Simulation summary

| compound | space group | system | theory | remark | result |
|---|---|---|---|---|---|
| Pt₁₄TaV | P4/mmm | neutral vanadium antisite on the Pt site (site 5 of 5), 32-atom cell | optPBE-vdW | doubtful | net μ_spin per cell 0.843 μ_B |
| As₄BrKO₆ | P6/mmm | neutral vacancy on the As sublattice, 36-atom cell | BLYP+D3 | doubtful: the moment doesn't fit the electron count, so bands are partly filled on this k-mesh | net μ_spin per cell 2.888 μ_B; largest local spin magnetic moment μ_spin 0.313 μ_B |